Simulation summary

With transition-state theory on rev-vdW-DF2//r2SCAN+rVV10, we obtain for the reaction O-H* + Mo(NMe2)4 → O-Mo(NMe2)3* + HNMe2 (Mo(NMe2)4 = tetrakis(dimethylamido)molybdenum) at a full inhibitor layer of bis(dimethylamino)dimethylsilane (bound by SiMe2(NMe2)2 + H* → SiC4H12N* + C2H7N; 1.8 per nm²) on a-Al₂O₃ slab with 7.2 surface OH per nm² (1.11 nm² periodic slab, gas held at 10 Pa) (remark: not checked against measurements; from a constrained structure, not a true saddle; its electronic state is in doubt; one patch of a glass that a learned potential made; the slab has a lower form; with estimated vibrations) a log10(k_rev/s⁻¹) at 250 °C of 11.0.

With transition-state theory on rev-vdW-DF2//r2SCAN+rVV10, we obtain for the reaction O-H* + MoO2Br2 → O-MoO2Br* + HBr on TiN(111), with a full layer of O in the places of the next N, and H on one O in three (0.93 nm² cell, gas at 10 Pa) (remark: this method missed its lab check on sticking probabilities; a structure isn't fully relaxed; the path was followed in a higher electronic state) a log10(k_rev/s⁻¹) at 250 °C of 9.6.

With transition-state theory on optB88-vdW//r2SCAN+rVV10, we obtain for the reaction HfCl4 → HfCl3* + Cl* at a full inhibitor layer of butyl(dimethylamino)dimethylsilane (bound by SiMe2(nBu)(NMe2) → SiC8H20N* + ½ H2; 2.0 per nm²) on clean (110) facet of W (1.48 nm² periodic slab, gas held at 10 Pa) (remark: not checked against measurements; from a constrained structure, not a true saddle; the inhibitors move aside, over an unknown barrier; the top may be a constrained point on the way into the layer; with estimated vibrations) a log10(k_rev/s⁻¹) at 250 °C of 6.7 and a log10 of the forward rate per site in s⁻¹ at 250 °C, ignoring the reverse reaction of 4.1.

Calculations on the reaction HfCp(NMe2)3 → C11H22HfN3* + H* (by C-H scission; HfCp(NMe2)3 = (cyclopentadienyl)tris(dimethylamido)hafnium) at a full inhibitor layer of hexafluoroacetylacetone (enol) (bound by Hhfac → C5HO2F6* + ½ H2; 2.5 per nm²) on clean (0001) facet of Ru (1.57 nm² periodic slab, gas held at 10 Pa) with transition-state theory on rev-vdW-DF2//r2SCAN+rVV10 (remark: not checked against measurements; a product has no bond to the surface, and might desorb; an unconfirmed saddle; the inhibitors move aside, over an unknown barrier; with estimated vibrations) yield a log10(k_rev/s⁻¹) at 250 °C of 2.0.